Simulation summary

When Ag2PbSnTe3 in Pnma is calculated with r2SCAN+rVV10 (remark: without LO-TO splitting), the highest-frequency Γ mode without LO–TO splitting is 175 1/cm.
We ran r2SCAN+rVV10 on Bi2S3 in P-3m1 (remark: without LO-TO splitting) and found that its highest-frequency Γ mode without LO–TO splitting is 271 1/cm.
When CsTlO2 in R-3m is calculated with r²SCAN (remark: without LO-TO splitting), the highest-frequency Γ mode without LO–TO splitting is 412 1/cm.
When LiSc(CN2)2 in P2/m is calculated with r2SCAN+rVV10 (remark: without LO-TO splitting), the highest-frequency Γ mode without LO–TO splitting is 2086 1/cm.